According to r2SCAN meta-GGA, Y6Zn2Sb in Immm has a hyperbolic bandwidth of 0.00 eV and an average imaginary part of the interband relative permittivity (800–2500 nm) of 37.
At the r2SCAN meta-GGA level, VNi8B2 in C2/m shows a hyperbolic bandwidth of 0.00 eV and an average imaginary part of the interband relative permittivity (800–2500 nm) of 51.